Computed values

crystal & symmetry & system & method & remark & anisotropic ¹⁰⁷Ag hyperfine constant b (A$_{∥}$ = a + 2b) [MHz] \\
\hline
beta-Si$_{3}$N$_{4}$ & P6$_{3}$/m, no. 176 & silver-on-silicon substitution, charge 0, spin 3/2, about Cs symmetry, nucleus: Ag with 4 N at 1.97 to 2.05 Å, part of the defect, 1.97 Å from the atom with the most spin & PBEsol on HSE06 geometries & transition-metal guests' couplings missed their lab check; the orbital term is left out, and may be large & -5.12 \\